Formula, Symmetry, Case, Theory, Remark, Defect formation energy [eV]
tetragonal ZrIn₂Ga, #123, "neutral missing In atom (v_In), 32-atom cell, from the pure elements", DFT-PBEsol, -, 0.73
tetragonal SrPdRhGe₂, #119, "neutral Ge antisite on the Pd site (Ge_Pd), 25-atom cell, from the pure elements", r²SCAN+rVV10, -, 1.47
tetragonal Sc₂Rh₄ZnGa, #123, "neutral Zn antisite on the Rh site (Zn_Rh), 32-atom cell, from the pure elements", rev-vdW-DF2, doubtful: it includes the strain energy of another functional's geometry, 1.26
rhombohedral Ag₄Al₃, #160, "neutral missing Ag atom (v_Ag) (site 4 of 4), 28-atom cell, Al-rich", DFT-PBEsol, -, 0.90
LaIrSbO6, P312, "neutral F interstitial, 27-atom cell, from the pure elements", DFT (LDA), doubtful: it includes the strain energy of another functional's geometry, -1.67
orthorhombic MgCd₂Zn₃Te₆, #25, "neutral missing Zn atom (v_Zn) (site 2 of 3), 24-atom cell, from the pure elements", DFT-r2SCAN, -, 2.81
trigonal SrCoAsO₆, #149, "neutral F interstitial (Fᵢ), 27-atom cell, from the pure elements", DFT-r2SCAN, -, -1.50
monoclinic ordered GaSe₀.₅S₀.₅, #8, "neutral missing Se atom (v_Se) (site 3 of 3), 36-atom cell, from the pure elements", optB88-vdW, doubtful: it includes the strain energy of another functional's geometry, 2.19
cubic KSrRhH₆, #216, "neutral missing Rh atom (v_Rh), 36-atom cell, from the pure elements", DFT-HSE06, doubtful: it includes the strain energy of another functional's geometry, 5.46
cubic LiTaCoAl, #216, "neutral Li antisite on the Ta site (Li_Ta), 32-atom cell, from the pure elements", r²SCAN+rVV10, -, 2.11
TiSnS2Se2, P-3m1, "neutral S-on-Sn antisite, 54-atom cell, from the pure elements", PET-OMat-S+D3(BJ) (machine-learned potential), -, 1.57
orthorhombic SrPd₁₂, #71, "neutral N interstitial (Nᵢ), 26-atom cell, Pd-rich", SOGGA, doubtful: it includes the strain energy of another functional's geometry, 0.38